Computed values

HSE06 with spin–orbit coupling gives Ta<sub>2</sub>Ru<sub>3</sub>Sn<sub>2</sub> [R3m] a undoped Seebeck coefficient with scattering by density of states (600 K) of -371 μV/K and a undoped Seebeck coefficient with scattering by density of states (900 K) of -254 μV/K.

r2SCAN predicts that Sr2Ag(BO3)2 [C2/m] has a nearest neighbours (B–O) of 1.35 Å, a nearest neighbours (Ag–O) of 2.14 Å and a nearest neighbours (Sr–O) of 2.51 Å.

r2SCAN with spin–orbit coupling gives LaInPO [R-3m] a undoped Seebeck coefficient with scattering by density of states (900 K) of 182 μV/K.

r2SCAN+rVV10 gives strontium zirconium selenide (SrZrSe<sub>3</sub>) [Pnma] a rms displacement at 298 K (Sr, a) of 0.132 Å, a rms displacement at 298 K (Sr, b) of 0.091 Å, a rms displacement at 298 K (Sr, c) of 0.110 Å, a rms displacement at 298 K (Zr, a) of 0.100 Å, a rms displacement at 298 K (Zr, b) of 0.089 Å and a rms displacement at 298 K (Zr, c) of 0.093 Å.

r2SCAN with spin–orbit coupling predicts that hole transport in barium metaniobate (BaNb<sub>2</sub>O<sub>6</sub>) [Pbam] has a Seebeck coefficient at 900 K (doping 1e+18 per cm³) of 808 μV/K, a Seebeck coefficient at 900 K (doping 1e+19 per cm³) of 610 μV/K, a Seebeck coefficient at 900 K (doping 1e+20 per cm³) of 412 μV/K and a Seebeck coefficient at 900 K (doping 1e+21 per cm³) of 218 μV/K.

r2SCAN predicts that Sr<sub>2</sub>PtN<sub>2</sub> [I4/mmm] has a rms displacement at 298 K (Sr, c) of 0.082 Å, a rms displacement at 298 K (Sr, perpendicular to c) of 0.086 Å, a rms displacement at 298 K (Pt, c) of 0.073 Å, a rms displacement at 298 K (Pt, perpendicular to c) of 0.083 Å, a rms displacement at 298 K (N, c) of 0.080 Å and a rms displacement at 298 K (N, perpendicular to c) of 0.100 Å.

r2SCAN gives Nb<sub>4</sub>O<sub>5</sub> [P4<sub>2</sub>/nmc] a mean phonon frequency of 359 cm-1, a Debye temperature of the mean phonon frequency of 689 K, a widest phonon gap of 24 cm-1, a zero point energy of 66.8 meV/atom and an isochoric specific heat at 298 K of 0.382 J/(g K).

r2SCAN predicts that Ca<sub>2</sub>ZnAsP [Cmc2<sub>1</sub>] (600 K) has a median speed (heat carriers along the best direction) of 2.2 km/s and a median lifetime (heat carriers along the best direction) of 3.5 ps.

r2SCAN with spin–orbit coupling gives electrons in Zn3GeF8 [Cm] a Seebeck coefficient at 300 K (doping 1e+18 per cm³) of -568 μV/K, a Seebeck coefficient at 300 K (doping 1e+19 per cm³) of -374 μV/K, a Seebeck coefficient at 300 K (doping 1e+20 per cm³) of -203 μV/K and a Seebeck coefficient at 300 K (doping 1e+21 per cm³) of -65 μV/K.

r2SCAN gives Th<sub>2</sub>N<sub>2</sub>Te [I4/mmm] (300 K) a lattice thermal conductivity of 11 W/(m K), an isotopically pure lattice thermal conductivity of 11 W/(m K), a lattice thermal conductivity in 100 nm grains of 7.8 W/(m K), a lattice thermal diffusivity of 6.6 mm²/s, an isochoric heat capacity of 1.59 MJ/(m³ K) and a heat capacity weighted anharmonic linewidth percent of frequency of 0.94.

r2SCAN gives Mg<sub>2</sub>InVO<sub>6</sub> [R3] (remark: signs depend on the cell's orientation) a piezoelectric strain coefficient (d11) of -3.9 pC/N, a piezoelectric strain coefficient (d14) of 8.8 pC/N, a piezoelectric strain coefficient (d15) of 29.8 pC/N, a piezoelectric strain coefficient (d22) of 7.2 pC/N, a piezoelectric strain coefficient (d31) of 1.7 pC/N and a piezoelectric strain coefficient (d33) of 3.6 pC/N.

r2SCAN gives CaIr2Ge2 [I4/mmm] a mean phonon frequency (Ca) of 164 cm-1, a mean phonon frequency (Ir) of 129 cm-1 and a mean phonon frequency (Ge) of 211 cm-1.

r2SCAN with spin–orbit coupling gives conduction electrons in BaAl<sub>2</sub>(P<sub>2</sub>O<sub>7</sub>)<sub>2</sub> [P-1] a Seebeck coefficient at 300 K (doping 1e+18 per cm³) of -438 μV/K, a Seebeck coefficient at 300 K (doping 1e+19 per cm³) of -245 μV/K, a Seebeck coefficient at 300 K (doping 1e+20 per cm³) of -87 μV/K and a Seebeck coefficient at 300 K (doping 1e+21 per cm³) of -15 μV/K.

HSE06 with spin–orbit coupling predicts that BaAuSe<sub>3</sub> [P2<sub>1</sub>/m] has a undoped carriers of each sign (300 K) of 2.7e+21 per cm³, a undoped carriers of each sign (600 K) of 2.7e+21 per cm³ and a undoped carriers of each sign (900 K) of 2.7e+21 per cm³.

r2SCAN+rVV10 gives 2H-molybdenum diselenide (600 K) a cubic forces at classical thermal displacements percent of harmonic of 18, a four phonon percent of heat carrying phonons scattering of 6 and a tunnelling percent of conductivity of 0.00.

r2SCAN+U+rVV10 and HSE06 predicts that C<sub>2</sub>H<sub>9</sub>FeNO<sub>7</sub>P<sub>2</sub> [P-1] has a static dielectric constant of 5.

r2SCAN predicts that Na<sub>2</sub>Al(OH)<sub>4</sub>Cl [P4/nmm] has a mean on site force constant (Na) of 46 N/m, a mean on site force constant (Al) of 477 N/m, a mean on site force constant (O) of 409 N/m, a mean on site force constant (H) of 276 N/m and a mean on site force constant (Cl) of 40 N/m.

r2SCAN predicts that Cu<sub>2</sub>InBSe<sub>4</sub> [I-4] (600 K) has a lattice thermal conductivity (a) of 1.6 W/(m K), a lattice thermal conductivity (b) of 1.6 W/(m K) and a lattice thermal conductivity (c) of 1.6 W/(m K).

r2SCAN+U and HSE06 gives MgTi<sub>4</sub>O<sub>8</sub> [P1] a largest longitudinal e of 1.22 C/m², a largest longitudinal d of 34.4 pC/N, a largest shear d of 56.8 pC/N, a size of hydrostatic d of 1.6 pC/N, a largest longitudinal g of 156 mV m/N and a largest thickness coupling k2 of 4.1 %.

r2SCAN+rVV10 gives Sn<sub>3</sub>As<sub>4</sub> [P-43m] a nearest neighbours (Sn–As) of 2.64 Å.

r2SCAN gives mercuric fluoride (HgF<sub>2</sub>) [Fm-3m] a rms displacement along one axis at 0 K (Hg) of 0.034 Å and a rms displacement along one axis at 0 K (F) of 0.070 Å.

r2SCAN+rVV10 gives Gd<sub>2</sub>GeI<sub>2</sub> [P-3m1] (600 K) a lattice thermal conductivity within one 100 nm grain (a) of 2.6 W/(m K), a lattice thermal conductivity within one 100 nm grain (b) of 2.6 W/(m K) and a lattice thermal conductivity within one 100 nm grain (c) of 0.29 W/(m K).

r2SCAN gives Pr2O2Se [P-3m1] a mean on site force constant (Pr) of 192 N/m, a mean on site force constant (O) of 137 N/m and a mean on site force constant (Se) of 100 N/m.

r2SCAN predicts that ordered Ge<sub>0.5</sub>Si<sub>0.5</sub>O<sub>2</sub> [P3<sub>1</sub>21] (remark: signs depend on the cell's orientation) has an electrons' part of the Pockels coefficient (r11) of -0.54 pm/V and an electrons' part of the Pockels coefficient (r41) of 0.00 pm/V.